{"compound": "Te (10-10)/ferroelectric orthorhombic HfO2 (110)", "method": "r2SCAN+rVV10 with HSE06 band edges", "valence offset (film less substrate) [eV]": 2.67, "conduction offset (film less substrate) [eV]": -2.96}